Computed values

| Formula | Space group | System | Theory | Remark | Result | expt. |
|---|---|---|---|---|---|---|
| Se8S | C2, no. 5 | temperature: 300 | Boltzmann equation in r2SCAN+rVV10 | relaxed again to a volume 9% smaller than its try's | mean lattice thermal conductivity at 300 K by the Boltzmann equation in r2SCAN 1.58 W/(m K); lattice thermal conductivity in its worst direction at 300 K by the Boltzmann equation in r2SCAN 0.63 W/(m K); ratio of the best direction's lattice thermal conductivity to the worst's at 300 K by the Boltzmann equation in r2SCAN 5.42; mean width of the phonons, as a share of their frequency, at 300 K by the Boltzmann equation in r2SCAN 3.13 %; share of the lattice thermal conductivity that is tunnelling between modes at 300 K by the Boltzmann equation in r2SCAN 8.29 % | - |
| Zn2BeO3 | Cmc21, no. 36 | temperature: 300 | Boltzmann equation in r2SCAN | - | mean lattice thermal conductivity at 300 K by the Boltzmann equation in r2SCAN 20.47 W/(m K); lattice thermal conductivity in r2SCAN at 300 K in the worst direction 18.6 W/(m K); ratio of the best direction's lattice thermal conductivity to the worst's at 300 K by the Boltzmann equation in r2SCAN 1.18; mean width of the phonons, as a share of their frequency, at 300 K by the Boltzmann equation in r2SCAN 0.96 %; share of the lattice thermal conductivity that is tunnelling between modes at 300 K by the Boltzmann equation in r2SCAN 1.13 % | - |
| chalcopyrite MgSiN2 | I-42d | temperature: 300, grain: 20 | Boltzmann equation in r2SCAN | - | mean lattice thermal conductivity at 300 K by the Boltzmann equation in r2SCAN 63.46 W/(m K); lattice thermal conductivity in its worst direction at 300 K by the Boltzmann equation in r2SCAN 58.51 W/(m K); ratio of the best direction's lattice thermal conductivity to the worst's at 300 K by the Boltzmann equation in r2SCAN 1.13; mean width of the phonons, as a share of their frequency, at 300 K by the Boltzmann equation in r2SCAN 0.36 %; share of the lattice thermal conductivity that is tunnelling between modes at 300 K by the Boltzmann equation in r2SCAN 0.54 %; mean lattice thermal conductivity in r2SCAN at 300 K in grains of 20 nm 13.8 W/(m K) | MgSiN2 (Pna21): thermal conductivity = 23 W/(m K) (ceramic, 300 K) |
| SnO2 | C2/m | temperature: 300 | Boltzmann equation in r2SCAN | - | mean lattice thermal conductivity at 300 K by the Boltzmann equation in r2SCAN 26.32 W/(m K); lattice thermal conductivity in r2SCAN at 300 K in the worst direction 16.21 W/(m K); ratio of the lattice thermal conductivity in r2SCAN at 300 K in the best direction to that in the worst 2.7; mean width of the phonons, as a share of their frequency, in r2SCAN at 300 K 0.7 %; share of the lattice thermal conductivity that is tunnelling between modes at 300 K by the Boltzmann equation in r2SCAN 1.55 % | SnO2 (P42/mnm): thermal conductivity = 0.29 W/(cm K) |
| In4S3 | Pnnm, no. 58 | temperature: 300 | Boltzmann equation in r2SCAN | - | mean lattice thermal conductivity at 300 K by the Boltzmann equation in r2SCAN 0.71 W/(m K); mean width of the phonons, as a share of their frequency, at 300 K by the Boltzmann equation in r2SCAN 4.78 %; share of the lattice thermal conductivity that is tunnelling between modes at 300 K by the Boltzmann equation in r2SCAN 20.89 % | - |
| Ti2TaO2N3 | Cmcm, no. 63 | temperature: 300 | Boltzmann equation in r2SCAN | - | mean lattice thermal conductivity at 300 K by the Boltzmann equation in r2SCAN 10.18 W/(m K); lattice thermal conductivity in its worst direction at 300 K by the Boltzmann equation in r2SCAN 8.49 W/(m K); ratio of the best direction's lattice thermal conductivity to the worst's at 300 K by the Boltzmann equation in r2SCAN 1.33; mean width of the phonons, as a share of their frequency, at 300 K by the Boltzmann equation in r2SCAN 2.54 %; share of the lattice thermal conductivity that is tunnelling between modes at 300 K by the Boltzmann equation in r2SCAN 5.34 % | - |
| Al8Si15As9 | P-4m2 | temperature: 300 | Boltzmann equation in r2SCAN | without scattering by electrons | mean lattice thermal conductivity at 300 K by the Boltzmann equation in r2SCAN 33.29 W/(m K) | - |
| LuSi3O | P-3m1, no. 164 | temperature: 300 | Boltzmann equation in r2SCAN+rVV10 | - | mean lattice thermal conductivity at 300 K by the Boltzmann equation in r2SCAN 17.12 W/(m K); lattice thermal conductivity in r2SCAN with dispersion forces at 300 K in the worst direction 6.99 W/(m K); ratio of the lattice thermal conductivity in r2SCAN with dispersion forces at 300 K in the best direction to that in the worst 3.2; mean width of the phonons, as a share of their frequency, in r2SCAN with dispersion forces at 300 K 0.8 %; share of the lattice thermal conductivity that is tunnelling between modes at 300 K by the Boltzmann equation in r2SCAN 0.94 % | - |
| AlWO4 | C2/m, no. 12 | temperature: 300 | Boltzmann equation in r2SCAN | - | mean lattice thermal conductivity at 300 K by the Boltzmann equation in r2SCAN 33.22 W/(m K); lattice thermal conductivity in its worst direction at 300 K by the Boltzmann equation in r2SCAN 19.60 W/(m K); ratio of the best direction's lattice thermal conductivity to the worst's at 300 K by the Boltzmann equation in r2SCAN 2.34; mean width of the phonons, as a share of their frequency, at 300 K by the Boltzmann equation in r2SCAN 0.86 %; share of the lattice thermal conductivity that is tunnelling between modes at 300 K by the Boltzmann equation in r2SCAN 1.39 % | - |
| MgCd2ZnSb4 | Pc, no. 7 | temperature: 300 | Boltzmann equation in r2SCAN | - | mean lattice thermal conductivity at 300 K by the Boltzmann equation in r2SCAN 1.10 W/(m K); lattice thermal conductivity in its worst direction at 300 K by the Boltzmann equation in r2SCAN 1.02 W/(m K); ratio of the best direction's lattice thermal conductivity to the worst's at 300 K by the Boltzmann equation in r2SCAN 1.25; mean width of the phonons, as a share of their frequency, at 300 K by the Boltzmann equation in r2SCAN 4.20 %; share of the lattice thermal conductivity that is tunnelling between modes at 300 K by the Boltzmann equation in r2SCAN 12.00 % | - |
| copper tantalum telluride (Cu3TaTe4) | P-43m, no. 215 | temperature: 300 | Boltzmann equation in r2SCAN+rVV10 | - | mean lattice thermal conductivity at 300 K by the Boltzmann equation in r2SCAN 5.04 W/(m K); lattice thermal conductivity in its worst direction at 300 K by the Boltzmann equation in r2SCAN 5.04 W/(m K); ratio of the best direction's lattice thermal conductivity to the worst's at 300 K by the Boltzmann equation in r2SCAN 1.00; mean width of the phonons, as a share of their frequency, at 300 K by the Boltzmann equation in r2SCAN 1.05 %; share of the lattice thermal conductivity that is tunnelling between modes at 300 K by the Boltzmann equation in r2SCAN 1.01 % | - |
| orthorhombic chromium orthovanadate | - | temperature: 300 | Boltzmann equation in r2SCAN | without scattering by spins | mean lattice thermal conductivity at 300 K by the Boltzmann equation in r2SCAN 27.59 W/(m K); lattice thermal conductivity in r2SCAN at 300 K in the worst direction 26.1 W/(m K); ratio of the best direction's lattice thermal conductivity to the worst's at 300 K by the Boltzmann equation in r2SCAN 1.09 | - |